PBE run on Cu, (311) facet, 7.5 Å thick film (remark: doubtful: it includes the strain energy of another functional's geometry) finished: surface energy σ = 1.7 J/m2; vs measured: Cu (Fm-3m): mean surface energy 1.65 J/m²
LAK run on rutile GeO2, (100) facet, 6.7 Å thick film finished: computed band gap = 2.8 eV; vs measured: bulk GeO2 (rutile, P42/mnm): band gap 4.68 eV